Calculated properties

According to PBEsol, Ru at the Σ7 (321)[-111] symmetric tilt grain boundary in bcc Mo (1.08 solute atoms per nm²) (remark: the same calculation in r2SCAN missed its lab check) has an impurity segregation energy at its preferred segregation site, relative to its preferred site in bulk molybdenum (negative if bound) of -0.93 eV.